{"formula": "Cs3AlTe3", "sg": "P21/c, monoclinic", "xc": "r²SCAN+rVV10", "mean Cs on-site force constant [N/m]": 24, "mean Al on-site force constant [N/m]": 128, "mean Te on-site force constant [N/m]": 70}
{"formula": "ordered In0.5Al0.5F3", "sg": "R-3, rhombohedral", "xc": "r2SCAN meta-GGA", "mean In on-site force constant [N/m]": 348, "mean Al on-site force constant [N/m]": 381, "mean F on-site force constant [N/m]": 154}
{"formula": "CsK2Sb", "sg": "Fm-3m, cubic", "xc": "r²SCAN+rVV10", "mean Cs on-site force constant [N/m]": 20, "mean K on-site force constant [N/m]": 25, "mean Sb on-site force constant [N/m]": 37}
{"formula": "Dy3CoGaSe7", "sg": "P63, hexagonal", "xc": "r2SCAN meta-GGA", "mean Dy on-site force constant [N/m]": 99, "mean Co on-site force constant [N/m]": 64, "mean Ga on-site force constant [N/m]": 172, "mean Se on-site force constant [N/m]": 109}
{"formula": "Zn(C2NF3)2(AsF6)2", "sg": "P21/c, monoclinic", "xc": "r²SCAN+rVV10", "mean Zn on-site force constant [N/m]": 155, "mean C on-site force constant [N/m]": 866, "mean As on-site force constant [N/m]": 837, "mean N on-site force constant [N/m]": 760, "mean F on-site force constant [N/m]": 225}
{"formula": "Mo", "xc": "r2SCAN meta-GGA", "mean Mo on-site force constant [N/m]": 221}
{"formula": "Sc4Te5S", "sg": "C2/m", "xc": "r²SCAN+rVV10", "mean Sc on-site force constant [N/m]": 95, "mean Te on-site force constant [N/m]": 95, "mean S on-site force constant [N/m]": 76}
{"formula": "Cu2CdSnSe2S2", "sg": "C2, monoclinic", "xc": "r2SCAN meta-GGA", "mean Cu on-site force constant [N/m]": 56, "mean Cd on-site force constant [N/m]": 87, "mean Sn on-site force constant [N/m]": 187, "mean Se on-site force constant [N/m]": 123, "mean S on-site force constant [N/m]": 135}
{"formula": "Zr4RhZn", "sg": "P4/mmm, tetragonal", "xc": "r2SCAN meta-GGA", "mean Zr on-site force constant [N/m]": 140, "mean Rh on-site force constant [N/m]": 54, "mean Zn on-site force constant [N/m]": 73}
{"formula": "YMoB4", "sg": "Pbam, orthorhombic", "xc": "r2SCAN meta-GGA", "mean Y on-site force constant [N/m]": 201, "mean Mo on-site force constant [N/m]": 395, "mean B on-site force constant [N/m]": 248}
{"formula": "Ag3GeF7", "sg": "Cm", "xc": "r2SCAN meta-GGA", "mean Ag on-site force constant [N/m]": 69, "mean Ge on-site force constant [N/m]": 568, "mean F on-site force constant [N/m]": 133}
{"formula": "HoP5", "sg": "P21/m, monoclinic", "xc": "r2SCAN meta-GGA", "mean Ho on-site force constant [N/m]": 126, "mean P on-site force constant [N/m]": 203}
{"formula": "CoV2S4", "sg": "C2/m, monoclinic", "xc": "r2SCAN meta-GGA", "mean Co on-site force constant [N/m]": 72, "mean V on-site force constant [N/m]": 174, "mean S on-site force constant [N/m]": 149}
{"formula": "HoCr2Si2", "sg": "I4/mmm, tetragonal", "xc": "r2SCAN meta-GGA", "mean Ho on-site force constant [N/m]": 124, "mean Cr on-site force constant [N/m]": 157, "mean Si on-site force constant [N/m]": 176}
{"formula": "LiBa3IrO6", "sg": "C2/c", "xc": "r2SCAN meta-GGA", "mean Li on-site force constant [N/m]": 30, "mean Ba on-site force constant [N/m]": 112, "mean Ir on-site force constant [N/m]": 626, "mean O on-site force constant [N/m]": 148}
{"formula": "InSe3", "sg": "P1, triclinic", "xc": "r²SCAN+rVV10", "mean In on-site force constant [N/m]": 129, "mean Se on-site force constant [N/m]": 107}
{"formula": "olivine-type Li2ZnCl4", "xc": "r2SCAN meta-GGA", "mean Li on-site force constant [N/m]": 22, "mean Zn on-site force constant [N/m]": 131, "mean Cl on-site force constant [N/m]": 70}
{"formula": "Pd4S", "sg": "P-421c, tetragonal", "xc": "r2SCAN meta-GGA", "mean Pd on-site force constant [N/m]": 109, "mean S on-site force constant [N/m]": 128}
{"formula": "C2H6MnO6P2", "sg": "P-1, triclinic", "xc": "r²SCAN+rVV10", "mean Mn on-site force constant [N/m]": 137, "mean H on-site force constant [N/m]": 216, "mean C on-site force constant [N/m]": 745, "mean P on-site force constant [N/m]": 966, "mean O on-site force constant [N/m]": 380}
{"formula": "MgV(CO3)2", "sg": "R-3, rhombohedral", "xc": "r²SCAN+U", "mean Mg on-site force constant [N/m]": 154, "mean V on-site force constant [N/m]": 224, "mean C on-site force constant [N/m]": 919, "mean O on-site force constant [N/m]": 419}
{"formula": "SrY2Se4", "sg": "Cmcm", "xc": "r²SCAN+rVV10", "mean Sr on-site force constant [N/m]": 67, "mean Y on-site force constant [N/m]": 123, "mean Se on-site force constant [N/m]": 94}
{"formula": "TaPtAl", "sg": "F-43m", "xc": "r2SCAN meta-GGA", "mean Ta on-site force constant [N/m]": 270, "mean Pt on-site force constant [N/m]": 255, "mean Al on-site force constant [N/m]": 143}
{"formula": "Na2CrH2F8", "sg": "C2/m, monoclinic", "xc": "r²SCAN+U", "mean Na on-site force constant [N/m]": 46, "mean Cr on-site force constant [N/m]": 609, "mean H on-site force constant [N/m]": 220, "mean F on-site force constant [N/m]": 172}
{"formula": "GdNbO4", "sg": "P2/c, monoclinic", "xc": "r2SCAN meta-GGA", "mean Gd on-site force constant [N/m]": 211, "mean Nb on-site force constant [N/m]": 551, "mean O on-site force constant [N/m]": 213}
{"formula": "MgMn5O8", "sg": "I-4m2, tetragonal", "xc": "r²SCAN+U", "mean Mg on-site force constant [N/m]": 176, "mean Mn on-site force constant [N/m]": 294, "mean O on-site force constant [N/m]": 205}
{"formula": "Cu4ZrTe4", "sg": "I-42m", "xc": "r²SCAN+rVV10", "mean Cu on-site force constant [N/m]": 63, "mean Zr on-site force constant [N/m]": 227, "mean Te on-site force constant [N/m]": 135}
{"formula": "Mn2TiS4", "sg": "Cm, monoclinic", "xc": "r2SCAN meta-GGA", "mean Mn on-site force constant [N/m]": 78, "mean Ti on-site force constant [N/m]": 116, "mean S on-site force constant [N/m]": 113}
{"formula": "ordered Ga0.5Al0.5P", "sg": "P-4m2, tetragonal", "xc": "r2SCAN meta-GGA", "mean Ga on-site force constant [N/m]": 166, "mean Al on-site force constant [N/m]": 185, "mean P on-site force constant [N/m]": 202}
{"formula": "Nb2O3", "sg": "C2/c, monoclinic", "xc": "r2SCAN meta-GGA", "mean Nb on-site force constant [N/m]": 400, "mean O on-site force constant [N/m]": 208}
{"formula": "C12H8MnN10", "sg": "P-1, triclinic", "xc": "r²SCAN+rVV10", "mean Mn on-site force constant [N/m]": 122, "mean C on-site force constant [N/m]": 852, "mean N on-site force constant [N/m]": 600, "mean H on-site force constant [N/m]": 231}
{"formula": "Pr3Si2S8I", "sg": "C2/c, monoclinic", "xc": "r2SCAN meta-GGA", "mean Pr on-site force constant [N/m]": 105, "mean Si on-site force constant [N/m]": 322, "mean S on-site force constant [N/m]": 146, "mean I on-site force constant [N/m]": 45}
{"formula": "La2SiO5", "sg": "C2/c", "xc": "r2SCAN meta-GGA", "mean La on-site force constant [N/m]": 199, "mean Si on-site force constant [N/m]": 718, "mean O on-site force constant [N/m]": 227}